{"formula": "VCrSi4", "sg": "P2", "case": "(121) surface", "xc": "r²SCAN", "surface energy [J/m²]": 1.9}
{"formula": "ScCu2Al", "sg": "Fm-3m", "case": "(221) surface", "xc": "r²SCAN", "surface energy [J/m²]": 1.7}
{"formula": "Mn4FeCo3", "sg": "Immm", "case": "(015) surface", "xc": "r²SCAN", "surface energy [J/m²]": 2.3}